* Al3 In1 O6 (Cm, monoclinic): r2SCAN computed largest spacing between adjacent energy levels near the Fermi level 4.060 eV, computed energy gap between occupied and unoccupied states 4.060 eV
* C1 N1 Nb2(11-20) slab (R-3m, rhombohedral), 9.5 Å thick film: PBEsol mean density of states in a window of roughly ±0.2 eV centred on EF 0.484 states/eV per atom
* Be1 Na1 Sb1 (P6_3/mmc, hexagonal), -1.6% biaxial strain in the (0001) plane: PBE0 computed largest spacing between adjacent energy levels near the Fermi level 2.100 eV, computed energy gap between occupied and unoccupied states 2.100 eV
* Ca1 H2 O2 (P-3m1, trigonal), two-dimensional crystal, thickness of 3 layers: r2SCAN+D3(BJ) conduction band minimum below the vacuum level 0.6 eV
* 3C-germanium carbide: PBEsol atomic volume 12 Å³ per atom
* Mo1 Te4 W1, two-dimensional crystal: PBE work function φ 4.5 eV
* Br3 Cl1 In4, two-dimensional crystal: rSCAN (remark: doubtful: it includes the strain energy of another functional's geometry) mixing enthalpy ΔH_mix with respect to InCl and InBr in the same 2D structure 5.623 meV atom⁻¹
* C1 Ge3 Si2 (P3m1, trigonal), aluminum-on-silicon substitution (Al_Si) (next to 4 Ge), 1 of 8 replaced: LAK mean density of states in a window of roughly ±0.4 eV centred on EF 0.117 states/eV per atom